Simulation summary

We ran r²SCAN on HSE06 geometries on Hg on Al's site in α-Al2O3 in R-3c (charge +1, spin 1, about C3 symmetry, nucleus: O with 4 Al at 1.86 to 1.98 Å, 4.74 Å from the atom with the most spin, mean of 3 alike) (remark: in a test radical the isotropic part was over 25% off the all-electron value) and found that its isotropic ¹⁷O hyperfine coupling a is -3.08 MHz and its axial ¹⁷O hyperfine coupling b (A∥ = a + 2b) is -2.58 MHz.
We ran r²SCAN+rVV10 on the band of the C-C stretch of CH3 bonded to C (2 modes per cell) at the reacting site after the step O-H* + AlEt3 → O-AlEt2* + C2H6 on hydroxylated monoclinic HfO$_{2}$($\bar{1}$11) with terminal and bridging OH densities of 2.3 and 2.3 nm⁻² respectively (1.3 nm² cell) (remark: not checked against measurements; the product may have lower forms) and found that its infrared intensity (per cell, field normal to the surface) is 3.9 km/mol.
We ran r²SCAN+rVV10 on polar orthorhombic (Pca21) Hf0.5Zr0.5O2 with Mg on 3.12% of the cation sites, compensating vacancies on 1.56% of the O sites and uncompensated vacancies on 1.56% of the O sites (stress-free, one quasi-random Zr16Hf15MgO62 cell) and found that its density is 8.009 g/cm³ and its effective polar phonon frequency is 301 cm-1.
We ran r2SCAN meta-GGA on an O atom (bonded to 4 In; 2.85 Å from the defect) at interstitial H (charge -1; as a hydroxyl; nearest metals In at 2.4 Å, In at 2.5 Å, In at 2.7 Å, In at 2.9 Å and In at 2.9 Å) in In$_{2}$O$_{3}$ in the amorphous phase (remark: not checked against measurements; a learned potential made the glass; it may ionize in a larger cell; metals trap two of the electrons, and in HSE06 such forms are almost never as stable as charge +1; includes a lasting rearrangement of the glass; without the cell's charged background, about 0.2 eV higher per unit of positive charge; with the core hole its sign may differ) and found that its initial-state O 1s binding-energy shift (relative to its element's mean in the defect-free film) is 0.38 eV and its initial-state O 1s binding-energy shift (relative to the same atom without the defect) is -0.17 eV.
When the aqueous oxidation of the Si-Si bond of SiF3-SiH2CH3 (a cluster model of carbon-doped silicon) by HO2⁻ (3 further explicit waters, etchant at 1 mol/L, an alternative to the lowest path found, multistep oxidation) is calculated with PBE0-D3(BJ)/SMD//B3LYP-D4 (remark: this method missed its lab check; rough, as a constrained structure stands in for a saddle), the Gibbs energy barrier at 25 °C (largest rise from the reactants or any minimum reached first) is 72.2 kJ/mol.
When the removal of one surface atom as GaO(g) on initially bare GaAs(110), after adsorbing 4.4 O per nm² (1.35 nm² cell) is calculated with RPBE//r²SCAN+rVV10 (remark: not checked against measurements; a rebuilt layer, which a real surface needn't reach; an upper bound), the removal energy (at the easiest site found, with any ligands taken from the surface) is 5.11 eV.
When a substrate-free Hf$_{0.5}$Zr$_{0.5}$O$_{2}$ film with a thickness of 8 cation layers, cut parallel to the (111) plane of the polar Pca21 crystal (polar axis c, Hf and Zr in alternate planes, with 4 × (O replaced by 2 F) on each face per 45 Å² cell) is calculated with one-shot HSE06 on r²SCAN+rVV10 orbitals and geometries (remark: not checked against measurements; the k-mesh can miss a band edge), the ionisation energy (polarization's negative face) is 9.59 eV, the electron affinity (polarization's negative face) is 5.81 eV and the calculated band gap (counting any surface states) is 3.78 eV.
When a surface O atom (bonded to H and 3 Zn; donating an H bond to Br; 1.8 Å below the adsorbate-free surface's top heavy atom) beside reacted HBr (split into Br (on Zn) and H (on O)) on fluorinated wurtzite ZnO(10-10), with 11.9 F per nm² (coverage 0.75 per nm²) is calculated with r²SCAN ΔSCF on r²SCAN+rVV10 geometries (remark: its lab check passed, but had no case like this; the surface is metastable, as it has a lower form; other products may be lower), the core-level O 1s binding energy (from the vacuum level of the adsorbate-free surface, calibrated to one measured line) is 538.82 eV, the core-level O 1s binding-energy shift (relative to the substrate's own line) is 1.65 eV, the initial-state part of the O 1s shift (relative to the substrate's own line) is 0.64 eV and the final-state (screening) part of the O 1s shift (relative to the substrate's own line) is 1.01 eV.
We ran HSE06 hybrid DFT on the oxygen vacancy complexed with nitrogen in the vicinity of the interface of amorphous Al$_{2}$O$_{3}$ with bixbyite-type In$_{2}$O$_{3}$(001) (2.4 Å into the bixbyite In2O3 from interface 1) (remark: one site in one model; shallow levels aren't counted; the passivant doesn't stay bonded at the defect; the defect moves or rebonds away from this site; includes a wider rearrangement of the stack; a more oxidized form may be more stable) and found that its stable charge with the Fermi level at the VBM of bixbyite In2O3 is 5 e.
When Bi on Si's site in β-Si3N4 in P63/m (charge -1, Bi relaxed off the site, like an interstitial beside a vacancy, no free-carrier scattering, 1e20 defects/cm³, averaged over directions) is calculated with PBEsol (partly with r²SCAN force constants) + T-matrix and Boltzmann transport (remark: the same calculation in r2SCAN missed its lab check on dopants that give free carriers; the defect's scattering is probably a little low; this method makes the pure crystal's conductivity far too high), the lattice thermal conductivity at 200 K is 51.3 W/(m K), the lattice thermal conductivity at 400 K is 38.0 W/(m K) and the lattice thermal conductivity at 600 K is 30.2 W/(m K).
We ran r²SCAN-D4/SMD//B3LYP-D4 with no outer waters on the conversion of aqueous [Cd(H$_{2}$PO$_{4}$)(H$_{2}$O)$_{5}$]⁺ and H$_{2}$PO$_{4}$⁻ into dissolved [Cd(H$_{2}$PO$_{4}$)$_{2}$(H$_{2}$O)$_{4}$] plus H$_{2}$O (ligand, in any protonation state: phosphate) (remark: the same calculation in ωB97M-V/SMD missed its lab check; the method's mean absolute error on like measurements is 10.1 log units) and found that its log10 of the binding constant at 25 °C is 8.2.
When the etch step F2(g) → 2 F (together on its neighbour Si), with the surface's Ge-Si and Si-H parted, and Ge-H formed (the first reaction of F2 near the Ge-Si dimer bond of (*Si)2(*SiH)GeH) on Si$_{0.5}$Ge$_{0.5}$(100)-(2×1), with one H on each dimer atom (at a site where one Ge atom starts bonded to H at 1.54, Si at 2.40, Si at 2.41, Si at 2.44 Å, 1.22 nm² cell) is calculated with HSE06-D3(BJ)//r²SCAN+rVV10 (remark: not checked against measurements; one random arrangement of the alloy; other bonds change too), the reaction energy (from the separated reactants to the product) is -7.31 eV.
We ran PBEsol on r²SCAN+rVV10 geometries on a substrate-free ZrO$_{2}$ film with a thickness of 2 cation layers, cut parallel to the (111) plane of the polar Pca21 crystal (polar axis c, with 4 × (O replaced by 2 F) on each face per 46 Å² cell, faces named by its polarization as cut) (remark: not checked against measurements; the film left that phase as it relaxed, and what it became depends on the search; the phase may yet survive in DFT) and found that its vacuum level at the polarization's positive face minus that at its negative face is -0.11 eV.
When the bond-breaking step that turns adsorbed CHCHC(CC)CC into adsorbed CCHC(CC)CC plus hydrogen adatom on Al/Ru-terminated RuAl(110) is calculated with harmonic transition-state theory on RPBE//rev-vdW-DF2, the log10 of the forward rate constant in s⁻¹ (200 °C) is 10.9, the log10 of the forward rate constant in s⁻¹ (300 °C) is 11.4, the log10 of the forward rate constant in s⁻¹ (400 °C) is 11.7 and the log10 of the backward rate constant in s⁻¹ (300 °C, per site at unit coverages) is 8.7.
When the band of the bend of OH bonded to Si (mixed with the Si-O stretch of OH bonded to Si; motion of the slab's own bonds; the higher in wavenumber of 2 such; 4 modes per cell) at the reacting site before the step O-SiMe3* + BCl3 → O-BCl2* + SiMe3Cl (earlier: SiMe3(NMe2) binds at O-H and loses NMe2 as HNMe2) on α-cristobalite SiO2(101) with 4.9 single silanols per nm² (1.6 nm² cell) is calculated with r²SCAN+rVV10 (remark: not checked against measurements), the infrared intensity (per cell, field normal to the surface) is 22 km/mol.
We ran rev-vdW-DF2 on the band of the antisymmetric N-C stretch of CH3 bonded to N (mixed with the skeletal bend at Ga bonded to N and three O; one mode per cell) at the reacting site after the step SiMe3(NMe2) → SiMe3* + NMe2* on bare (010) facet of β-phase Ga$_{2}$O$_{3}$ (1.4 nm² cell) (remark: the product may have lower forms) and found that its mean length of the stretching bonds is 1.494 Å.